a mean-field microkinetic model on rev-vdW-DF2 (worse than guessing on published processes) predicts that thermal atomic layer deposition of Mo on Mo(111) using bis(ethylbenzene)molybdenum(0), then O3, then H2 (doses: 10 Pa for 2 s then 100 Pa for 10 s then 100 Pa for 10 s, with 5 s purges, PhEt: ethylbenzene) (remark: this model missed its lab check; the precursor already loosens a ligand as it lands; the model has no sink for the precursor's carbon, so any that stays limits growth; saturation is unsure, as dense layers rebuild the surface; by-products leave only because the model's crowding weakens their binding; self-limited growth, with solid MoO2 favoured) has a net Mo growth per cycle (300 °C) of 20 atoms/nm².
a mean-field microkinetic model on rev-vdW-DF2 (worse than guessing on published processes) predicts that thermal atomic layer deposition of MoSi2 on the Si-terminated (10-11) surface of hexagonal MoSi2 using MoBr4 followed by Si2H6 (doses: 10 Pa for 2 s then 100 Pa for 10 s, with 5 s purges) (remark: this model missed its lab check; growth from the precursor alone may be false; some by-products' volatility is assumed; saturation is unsure, as dense layers rebuild the surface; self-limited growth, off the film's composition, with solid MoBr2 favoured; the amount may depend on the film's assumed reach; the cycles swing, perhaps falsely, and their mean is taken) has a net Mo growth per cycle (100 °C) of 1.9 atoms/nm² and a net Si growth per cycle (100 °C) of 1.2 atoms/nm².
a mean-field microkinetic model on optB88-vdW//rev-vdW-DF2 (worse than guessing on published processes) gives thermal ALD of Mo5Si3 on Si-terminated Mo5Si3(110) using MoBr4, SiCl4 and H2 in sequence (doses: 10 Pa for 2 s then 100 Pa for 10 s then 100 Pa for 10 s, with 5 s purges) (remark: this model missed its lab check; growth from the precursor alone may be false; some by-products' volatility is assumed; no growth of Mo5Si3, with solid MoBr2 favoured; that may be false, as this functional puts deposition too far uphill) a net Mo growth per cycle (100 °C) of 0.00 atoms/nm² and a net Si growth per cycle (100 °C) of 0.00 atoms/nm².